Simulation summary

| Compound | Symmetry | System | Functional | Remark | Result |
|---|---|---|---|---|---|
| tetragonal Ge₂PbSi | #115 | - | DFT (PBEsol) | - | C33 83.99 GPa; C44 35.81 GPa; νH 0.280; longitudinal sound velocity vl (polycrystalline) 3.935 km/s; vt (polycrystal) 2.177 km/s; Debye temperature from elastic constants 244.3 K |
| rhombohedral ordered Ta₀.₄Nb₀.₆As | #166 | - | DFT (r2SCAN) | - | ΔHf -0.23 eV atom⁻¹ |
| ZnNb2Se6 | P42/mnm | at 4 GPa | DFT (PBE) | - | a-axis lattice constant 6.096 Å; c 10.99 Å; crystallographic density Dx 5.898 g/cm3; mean distance to the closest neighbouring atom 2.522 Å; minimum distance from Zn to its nearest neighbors 2.483 Å; distance from Zn to its farthest first-shell neighbor 2.589 Å |
| trigonal GeSi₂ | #156 | -2.4% biaxial strain in the (11-20) plane | DFT (LDA) | - | average volume per atom 19.5 A^3/atom |
| monoclinic Pb₄SSeTe₂ | #12 | +0.75% uniaxial strain along [100] | DFT (LDA) | - | average volume per atom 29.4 A^3/atom |
| orthorhombic GaIn₂P₃ | #44 | - | MACE-MPA-0 (machine-learned potential) | - | average volume per atom 24.7 A^3/atom |
| cubic GaSiV₆ | #200 | -4.5% biaxial strain in the (001) plane, other dimensions held | DFT (PBEsol) | - | mean distance to the closest neighbouring atom 2.283 Å; minimum distance from Si to its nearest neighbors 2.508 Å; distance from Si to its farthest first-shell neighbor 2.570 Å |
| orthorhombic Cu₂In₃Sn | #38 | at 1.5 GPa | DFT (LDA) | - | theoretical energy gap 0.00 eV |
| pyrite-type CdSe2 | Pa-3 | +2% biaxial strain in the (001) plane, other dimensions held | DFT (PBEsol) | - | harmonic average of the effective mass of holes over crystal directions 0.417 m₀; strain energy 6.502 meV/atom; average in-plane stress (tensile positive) 2.230 GPa |
| Cs2NaI3 | P-3m1 | - | DFT (PBEsol) | - | C13 10.18 GPa; C33 19.53 GPa; C44 9.25 GPa |
| trigonal AlGaInN₃ | #156 | - | GW (G₀W₀@PBE) | - | theoretical energy gap 1.27 eV |
| orthorhombic O₄SnTi | #30 | -2.4% uniaxial strain along [010] | DFT (PBE) | - | electron effective mass 1.09 m₀ |
| tetragonal hafnium germanate | #115 | on the lattice of HfSnO4 | DFT (PBE) | - | mean distance to the closest neighbouring atom 2.010 Å; ⟨dNN⟩ (Ge site, 4-fold coordination) 1.994 Å |
| tetragonal InMoS₈SiY | #119 | - | DFT (PBEsol) | doubtful | DOS within ~0.4 eV of EF 0.294 states/eV per atom |
| hexagonal BaI₂PY | #187 | at 6 GPa | r2SCAN+rVV10 | - | theoretical energy gap 0.53 eV |
| CdCl₆Ge | - | freestanding sheet | DFT (PBE) | - | mean in-plane stiffness (2D Young's modulus) 15.40 N/m |